Compound; Space group; System; expt.; Method; Remark; Result
SrMo₂Ge₂C; P4/mmm; -; -; r²SCAN+SOC; -; DOS near EF (about ±0.4 eV) 0.447 states/eV per atom
RuPd2NiGe2; P-4m2; -; -; DFT (PBEsol); -; "wavenumber of the lowest-lying optical phonon at the Brillouin zone centre (negative if imaginary) 81.67 cm⁻¹; basal-plane ρe-ph at 300 K 61.29 micro-ohm cm; phonon-induced electrical resistivity in the c direction at 300 K 87.24 micro-ohm cm; electron-phonon mass enhancement parameter λ 0.895; electron mean free path at 300 K 2.093 nm"
La₂YO₃; P-3m1; +1.2% biaxial strain in the (0001) plane; -; hybrid DFT (HSE06); -; average volume per atom 15.9 Å^3/atom
TlK₂InCl₄; P2/m; -; -; DFT (r2SCAN); -; E_f -1.64 eV/atom
FeAlH6; R-3; -; -; PET-OMat-S (machine-learned potential); -; "elastic stiffness c44 53.67 GPa; Voigt-Reuss-Hill Poisson ratio ν_VRH 0.088; isotropic aggregate VP 5.978 km/s; transverse elastic wave velocity in the polycrystal 4.018 km/s; Debye temperature from elastic constants 680.6 K"
zinc-blende CdSe; F-43m; +3% uniaxial strain along [110], other dimensions held; unstrained CdSe (zincblende, F-43m): zone-centre TO phonon 169 cm⁻¹ (300 K); DFT (PBEsol); without LO-TO splitting; top zone-centre optical mode 160 cm⁻¹
Cs₃SeO₄F; P-43m; -; -; PBEsol+D4; -; electron effective mass 0.55 m_e
Ga₄Al₃PAs₆; R3m; -1.5% uniaxial strain along [0001]; -; DFT (PBEsol); -; average volume per atom 22.2 Å^3/atom